Formula & Space group & System & Theory & Result \\
\hline
Co3NiAl2 intermetallic & Cm, monoclinic & +0.8% biaxial strain parallel to (100) & r2SCAN & first-shell Ni bond distance (max.) 2.690 angstrom; εzz (z normal to the (100) plane) -1.317 % \\
Nb6Cr5Ni & Immm & -3.6% uniaxial strain along [001] & r2SCAN & first-shell Ni bond distance (max.) 2.737 angstrom; mean strain normal to the load axis 1.485 % \\
CoNiV4Se8 & P-1 & at 10 GPa & r2SCAN & first-shell Ni bond distance (max.) 2.439 angstrom; ΔV/V0 -8.341 % \\
MoNi3 intermetallic & Pmmn, orthorhombic & -2.4% biaxial strain parallel to (010) & r2SCAN & first-shell Ni bond distance (max.) 2.564 angstrom; εzz (z normal to the (010) plane) 2.215 % \\
Ir8Ni3 intermetallic & C2/m, monoclinic & uniaxial strain ∥ [001]: -0.75% & r2SCAN & first-shell Ni bond distance (max.) 2.691 angstrom; mean strain normal to the load axis 0.252 % \\
NbNi intermetallic & Pmma, orthorhombic & uniaxial strain ∥ [001]: +2.4% & r2SCAN & first-shell Ni bond distance (max.) 2.923 angstrom; mean strain normal to the load axis -0.770 % \\
wolframite-type nickel molybdate & - & uniaxial strain ∥ [010]: +1.6% & HSE06 & first-shell Ni bond distance (max.) 2.131 angstrom; mean strain normal to the load axis -0.477 % \\
Nb2Ni2Zn3 intermetallic & C2/m, monoclinic & uniaxial strain ∥ [010]: +2% & r2SCAN & first-shell Ni bond distance (max.) 2.784 angstrom; mean strain normal to the load axis -0.736 % \\
NiZn2O4 & Imma & - & r2SCAN & first-shell Ni bond distance (max.) 1.922 angstrom \\
titanium nickel germanide (Ti3Ni4Ge4) & Immm, orthorhombic & under 6 GPa & r2SCAN & first-shell Ni bond distance (max.) 2.743 angstrom; ΔV/V0 -3.241 % \\
RhCo3Ni2 & Amm2 & +1.2% biaxial strain in the (001) plane & PBEsol & first-shell Ni bond distance (max.) 2.626 angstrom; εzz (z normal to the (001) plane) -0.976 % \\
Fe3Co2Pt6Ni intermetallic & Amm2, orthorhombic & - & PBEsol & first-shell Ni bond distance (max.) 2.684 angstrom \\
Ni5Al6 intermetallic & Immm, orthorhombic & +1% biaxial strain parallel to (001) & r2SCAN & first-shell Ni bond distance (max.) 2.910 angstrom; εzz (z normal to the (001) plane) -0.619 % \\
Fe5Ni6Al intermetallic & Immm, orthorhombic & - & PBEsol & first-shell Ni bond distance (max.) 2.542 angstrom \\